When the (110) surface plane of Mg-Sc-Cu compound MgScCu2 (#225) (8.9 Å thick film) is calculated with r²SCAN, the work function is 3.6 eV.